Computed values

According to PET-MAD-S 1.6 (machine-learned potential), Mo5Al (No. 65) (lattice fixed to that of Ta5Al) (remark: without LO-TO splitting) has a maximum zone-center phonon frequency (no LO-TO splitting) of 284 1/cm.
According to DFT-PBEsol, SiSnO4 (No. 65) (remark: without LO-TO splitting) has a maximum zone-center phonon frequency (no LO-TO splitting) of 826 1/cm.
According to DFT-HSE06, Sc2NiAs (No. 38) (-1% equibiaxial strain in (001)) (remark: without LO-TO splitting) has a maximum zone-center phonon frequency (no LO-TO splitting) of 270 1/cm.
At the PET-OMat-S (machine-learned potential) level, Fe5Ir (No. 65) (remark: without LO-TO splitting) shows a maximum zone-center phonon frequency (no LO-TO splitting) of 291 1/cm.
According to DFT (LDA), Au4Si (No. 121) (remark: without LO-TO splitting) has a maximum zone-center phonon frequency (no LO-TO splitting) of 341 1/cm.
At the DFT-PBEsol level, InGa2BSb4 (R3m) (remark: without LO-TO splitting) shows a maximum zone-center phonon frequency (no LO-TO splitting) of 536 1/cm.
At the MACE-MPA-0 (machine-learned potential) level, AgCoP (No. 216) (lattice fixed to that of RhCoP) (remark: without LO-TO splitting) shows a maximum zone-center phonon frequency (no LO-TO splitting) of 382 1/cm.
According to DFT-PBEsol, ScFeB2O6 (No. 148) (remark: not the ground state; without LO-TO splitting) has a maximum zone-center phonon frequency (no LO-TO splitting) of 1205 1/cm.
According to DFT-PBEsol, InGa2S2 (No. 160) (remark: without LO-TO splitting) has a maximum zone-center phonon frequency (no LO-TO splitting) of 205 1/cm.
According to DFT-PBEsol, Mn3Pb (Cmcm) (remark: without LO-TO splitting) has a maximum zone-center phonon frequency (no LO-TO splitting) of 255 1/cm.
According to DFT-r2SCAN, CsInBr3 (No. 44) (-1.5% equibiaxial strain in (001)) (remark: without LO-TO splitting) has a maximum zone-center phonon frequency (no LO-TO splitting) of 232 1/cm.
At the DFT-r2SCAN level, PtAu4 (I4/m) (-0.75% biaxial strain in the (100) plane) (remark: without LO-TO splitting) shows a maximum zone-center phonon frequency (no LO-TO splitting) of 137 1/cm.
At the DFT-r2SCAN level, K2ThCu2S4 (No. 12) (remark: without LO-TO splitting) shows a maximum zone-center phonon frequency (no LO-TO splitting) of 310 1/cm.
According to PET-OMat-S (machine-learned potential), CsAcSeTe (No. 160) (-1.6% axial strain in the [0001] direction) (remark: without LO-TO splitting) has a maximum zone-center phonon frequency (no LO-TO splitting) of 124 1/cm.
According to DFT-PBEsol, VRhSn (No. 216) (remark: without LO-TO splitting) has a maximum zone-center phonon frequency (no LO-TO splitting) of 230 1/cm.
According to PET-OMAD-S (machine-learned potential), Ga2Al2As3Bi (No. 160) (remark: without LO-TO splitting) has a maximum zone-center phonon frequency (no LO-TO splitting) of 346 1/cm.